* interstitial O in amorphous InGaZnO4 (cooled at 3 K/ps), at a site where it rests at charge 0 as a peroxide ion, with O bonded to Ga at 1.89 Å, In at 2.19 Å, and O bonded to Zn at 1.96 Å, In at 2.25 Å, Ga at 2.33 Å: HSE06 (relaxed in HSE06) (remark: a learned potential made the glass; not checked against measurements, and a related check on crystals missed; the RPA puts such levels lower in energy; one site in one model) (-2/0) thermodynamic transition level below the conduction band edge 1.21 eV